Formula & Space group & Functional & Result \\
\hline
tetragonal LiAgTlAlS₄ & I-4, No. 82 & hybrid DFT (HSE06) & mean electron mass 0.34 electron masses \\
Ba2LaAcO4I2 & Amm2 & DFT (PBEsol) & volume 25.6 Å³ per atom \\